Calculated properties

clean (111) surface of copper, B atom (in B2H5; bonded to 4 H and B) of the adsorbed product of the step B2H6 → H* + B2H5* (B2H6 dissociates at its B-H bond), adsorption density 1.14 nm⁻² / PBEsol ΔSCF on r²SCAN+rVV10 geometries (remark: not checked against measurements; the product may have lower forms) / work-function-corrected B 1s BE shift (adsorbate-free surface Φ added) relative to B bonded to 4 H and B in gas-phase B₂H₆ -3.12 eV
clean β-Si₃N₄(0001) slab, B atom (in B2H5; bonded to 3 H and B, and to N of the surface; B-B 1.85 Å, B-surface N 1.54 Å) of reacted B2H6 (split into B2H5 (on N and Si) and H (on Si)), adsorption density 0.67 nm⁻² / HSE06 ΔSCF on r²SCAN+rVV10 geometries (remark: not checked against measurements; the surface is metastable, as it has a lower form; other products may be lower) / B 1s BE shift (reference: B attached to B and 4 H in B₂H₆ vapor) -0.15 eV
h-BN in P6₃/mmc, #194, pair made of Mg replacing B and O replacing N, at the measured lattice, charge 0, atom: B with 1 O at 1.41 Å and 2 N at 1.43 to 1.44 Å, 1.4 Å from the defect / HSE06 ΔSCF on r²SCAN geometries (remark: such values missed their lab check, which had only other elements) / B 1s core-electron binding energy shift (ΔCEBE) relative to the pristine lattice 1.08 eV
clean (0001) surface of cobalt, B atom (in B2H5; bonded to 4 H and B) of the adsorbed product of the step B2H6 → H* + B2H5* (B2H6 dissociates at its B-H bond), adsorption density 1.19 nm⁻² / PBEsol ΔSCF on r²SCAN+rVV10 geometries (remark: not checked against measurements; the product may have lower forms) / work-function-corrected B 1s BE shift (adsorbate-free surface Φ added) relative to B bonded to 4 H and B in gas-phase B₂H₆ -3.19 eV
hexagonal GaN, pair made of B replacing Ga and Li replacing Ga, charge -2, atom: B with 4 N at 1.55 to 1.71 Å, part of the defect / r²SCAN ΔSCF (remark: such values missed their lab check, which had only other elements) / ΔEB(B 1s) relative to B_Ga (q = 0) -1.00 eV / B 1s initial-state CLS vs. B_Ga (q = 0) -1.03 eV / core-hole screening contribution to the B 1s binding-energy shift with respect to substitutional B_Ga with charge 0 0.03 eV
hydroxylated MgO(111) (13.1 bridging OH/nm²), B atom (bonded to 3 Cl, and to O of the surface) of intact adsorbed BCl3, adsorption density 1.09 nm⁻² / PBEsol ΔSCF on r²SCAN+rVV10 geometries (remark: not checked against measurements; a bond of the surface opens) / B 1s XPS peak shift in binding energy, referenced to B with 3 bonded Cl neighbours in BCl₃ vapour -4.55 eV
cubic BAs in F4̄3m, #216, pair made of Si replacing As and H in an interstitial position, charge 0, atom: B with 1 Si at 2.00 Å and 3 As at 2.06 to 2.08 Å, 2.0 Å from the defect / r²SCAN ΔSCF (remark: such values missed their lab check, which had only other elements; one k-point can split like atoms by about 0.3 eV) / B 1s core-electron binding energy shift (ΔCEBE) relative to the pristine lattice -0.55 eV / initial-state component of the boron 1s XPS chemical shift, referenced to the defect-free host -0.61 eV / screening contribution to the B 1s binding-energy shift with respect to the pristine crystal 0.06 eV